Calculated properties

According to r2SCAN, Sc8AsTe4Se3 in R-3m has a wavelength of the dip in reflectivity of 490 nm and a minimum reflectance of the dip of 22 %.
According to r2SCAN, ZrTi₂NiIr₂Al₃ in Amm2 has a ħω_p of 1.53 eV, a root-mean-square Fermi velocity of 2.85 ×10⁵ m/s, a λ × ρ_0 of 62.2 ×10⁻¹⁶ Ω m², a smallest intraband plasma frequency of 0.75 eV, a largest principal plasma frequency of 2.29 eV and a product of resistivity and electron mean free path along the most favourable axis of 28.3 ×10⁻¹⁶ Ω m².